| Compound | System | Method | Remark | E − E(monoclinic film) [meV per formula unit] |
|---|---|---|---|---|
| tetragonal (P42/nmc) ZrO2 with Ga on 12.5% of the cation sites and compensating vacancies on 3.12% of the O sites | clamped to the polar phase's (111) plane at -2% biaxial strain, in its own lowest orientation, one quasi-random Zr28Ga4O62 cell | PBEsol | the same calculation in r2SCAN+rVV10 missed its lab check; the monoclinic phase is strongly distorted; the tetragonal cell is distorted, and is tetragonal only on average | -50.2 |